Task: estimate the r²SCAN molecular dynamics result for the recoil ejection of SiH2 from the surface of clean Si(100)-p(2×2) buckled-dimer surface after addition of 10.2 H atoms per nm² (kick along the outward normal to the group SiH2 as a whole, which has 2 Si-Si bonds to the surface and whose Si lies 1.27 Å below the highest atom, 1.18 nm² cell at 0 K) (remark: not checked against measurements).
Answer: estimated asymptotic outward kinetic energy of SiH$_2$ for an initial recoil energy of 6.548 eV 0.07 eV, estimated asymptotic outward kinetic energy of SiH$_2$ for an initial recoil energy of 6.836 eV 1.02 eV and estimated asymptotic outward kinetic energy of SiH$_2$ for an initial recoil energy of 7.451 eV 1.62 eV

Task: estimate the LDA + Landauer transport result for a junction of two bcc Mo(110) electrodes separated by O at 55.2 atoms per nm² (listed from the bottom up, close-packed rows parallel) (remark: the same calculation in r2SCAN missed its lab check on sharp joins of pure metals; an idealized interface; a lower structure may exist).
Answer: spin-up specific resistance 16.5 fΩ m² and spin-down specific resistance 19.1 fΩ m²

Task: estimate the ωB97M-V//ωB97X-D3(BJ) result for the gas-phase proton-transfer reaction PtCl2(CO)2 + HCOOH → Pt(HCOO)Cl(CO)2 + HCl (remark: this method missed its lab check on transition metals' reaction enthalpies).
Answer: enthalpy change from reactants to products at 298 K 31.7 kJ mol⁻¹, ΔG of reaction at 100 °C and 1 bar 42.6 kJ mol⁻¹, ΔG of reaction at 200 °C and 1 bar 45.6 kJ mol⁻¹, ΔG of reaction at 300 °C and 1 bar 48.5 kJ mol⁻¹ and ΔG of reaction at 400 °C and 1 bar 51.3 kJ mol⁻¹

Task: estimate the transition-state theory on r²SCAN+rVV10 result for the reaction GeH3SiH3(g) + H* → GeH3* + SiH4(g) (exchange with a surface group; the molecule's Ge atom gives one of its own H atoms to the leaving group, and takes the surface's) at a surface Ge atom next to Ge on H-covered Si(001)-2×1 (2.36 nm² cell) (remark: not checked against measurements).
Answer: lg(k/s⁻¹) for passage over the barrier from the adsorbed state at 800 °C 6.4

Q: What does HISS give for interstitial H near the interface of amorphous Al2O3 on β-Ga2O3(-201) (5.3 Å into the amorphous Al2O3 from interface 1, bonded to 1 O at charge +1, bonded to 2 Al at charge -1) (remark: one site in one model; the same calculation in HSE06 missed its lab check)?
A: The effective electron correlation energy, U_eff, of the defect in charge state 0 is -4.12 eV.

Task: estimate the r²SCAN+rVV10 result for a $\mathrm{H_{Se}}$ center in 2H-WSe$_2$ (#194) (remark: this charge state isn't settled).
Answer: Q$_{Bader}$(H), q = -1 -0.40 e

Q: What does r²SCAN+rVV10 give for one platinum atom on free-standing monolayer 1H-MoTe$_2$ with one molybdenum vacancy (remark: this method missed its lab check)?
A: The depth of the deepest binding site below the free-atom energy (positive if bound) is 7.98 eV, the lowest-energy-site energy with respect to bulk platinum is -1.87 eV and the lowest-energy-site energy with respect to an adatom on the pristine monolayer is -4.35 eV.

Q: What does optB88-vdW//rev-vdW-DF2 give for the reaction CH3CH2C* → CH3CHC* + H* on Ru(0001) (remark: not checked against measurements)?
A: The reaction energy for separately adsorbed reactants and products is -0.11 eV.

Q: What does PBEsol + Boltzmann transport with a constant relaxation time give for B1 Na1 Pt3 (#191) (r2SCAN structure) (remark: the same calculation in r2SCAN missed its lab check on Hall coefficients for a constant mean free path; a component's sign depends on the scattering that is assumed)?
A: The ordinary Hall effect (OHE) coefficient in a weak a-axis magnetic field at 295 K (negative for electrons) is -0.475 ×10⁻¹⁰ m³/C, the normal Hall coefficient at 295 K in a weak magnetic field parallel to c (negative for n-type conduction) is -0.903 ×10⁻¹⁰ m³/C and the ordinary Hall effect (OHE) coefficient averaged over orientations at 295 K (weak field, negative for electrons) is -0.618 ×10⁻¹⁰ m³/C.

Q: What does r²SCAN+rVV10 give for an F atom (bonded to Hf, and to W of the surface; one of 3 alike) of intact adsorbed HfF4 on bare W(110) (coverage 0.88 per nm²)?
A: The bonded F–Hf distance is 2.05 Å, the F–W(surf) bond length is 2.16 Å and the vertical offset Δz from the highest non-H atom of the pre-adsorption surface is 2.3 Å.

Q: What does optB88-vdW//rev-vdW-DF2 give for the reaction Ni(tmeda)Cl2* + Si(CH3)3* → Ni(tmeda)Cl* + SiCl(CH3)3* on Ni(111) (tmeda: tetramethylethylenediamine) (remark: this method puts whole depositions too far uphill)?
A: The reaction energy for separately adsorbed reactants and products is -0.45 eV.

Q: What does transition-state theory on r²SCAN+rVV10 (no better than guessing on published processes) give for the initial uptake of MoO2Cl2 after the inhibitor acetylacetone (enol) (100 Pa; a full layer wherever it stays) on bare Mo(110) versus hydroxylated monoclinic ZrO2(-111), with 4.5 bridging OH per nm² (precursor at 10 Pa) (remark: this method missed its lab check on sticking probabilities; first steps on ideal surfaces, not a film's selectivity; the limits are for a further step that takes 1 s or no time; this approach missed its lab check on selectivity; uptake on Mo(110) is rough; uptake on ZrO2 may be too low)?
A: The lower bound on the orders of magnitude by which uptake is faster on Mo(110) than on ZrO$_2$ at 550 °C is 2.0 and the upper limit of log10(R_Mo(110)/R_ZrO$_2$) for uptake at 550 °C is 4.5.

Task: estimate the harmonic transition-state theory on RPBE//rev-vdW-DF2 result for CH$_3$Br* → CH$_3$* + Br* on the N-terminated ε-TaN(10$\bar{1}$1) surface.
Answer: log10 k$_{fwd}$ (s⁻¹) at 200 °C 12.8, log10 k$_{fwd}$ (s⁻¹) at 300 °C 13.0, log10 k$_{fwd}$ (s⁻¹) at 400 °C 13.1, log10 of the reverse reaction rate per site in s⁻¹ at unit coverages and 300 °C -7.9 and base-10 logarithm of the reactive sticking coefficient at 300 °C 0.0

Task: estimate the RPBE//PBE0-D3(BJ) result for the gas-phase reaction Co(tmeda)Cl2 → Co(CH3N(CH2)CH2CH2N(CH3)CH3)Cl + HCl (tmeda: tetramethylethylenediamine) (remark: not checked against measurements; a ground state's spin is unsure).
Answer: molar enthalpy of reaction at 298 K 200.5 kJ mol⁻¹

Q: What does HSE06 (partly with r²SCAN force constants) + T-matrix and Boltzmann transport give for S on Ge's site in diamond-cubic Ge (Fd-3m) (neutral) (remark: the same calculation in r2SCAN missed its lab check; rough, as its electronic state depends on the k-points; the force constants are rough)?
A: The concentration of defects at which the phonon thermal conductivity at 300 K falls by 10% is 6.8e+18 per cm³ and the concentration of defects at which the phonon thermal conductivity at 300 K falls by 50% is 1.1e+20 per cm³.

Task: estimate the DFT-r2SCAN result for an In atom (bonded to 6 O at 2.06 to 2.46 Å) in low-density non-crystalline InGaZnO$_4$ (mass density 5.53 g/cm³) (defect-free, quenched sample 2) (remark: such values missed their lab check, which had only other elements; a learned potential made the glass; the sign means little, as η is near 1).
Answer: nuclear quadrupole interaction constant C_Q(¹¹⁵In) 232 MHz and EFG asymmetry parameter η 0.94